{"formula": "tBuNH2 adsorbed on bare Cu(111)", "case": "coverage 1.14 × 10¹⁴ cm⁻², molecular state", "xc": "r2SCAN+rVV10", "minimum N-Cu distance between adsorbate N and surface Cu [Å]": 2.10, "largest change in carbon-nitrogen bond length on adsorption [Å]": 0.024}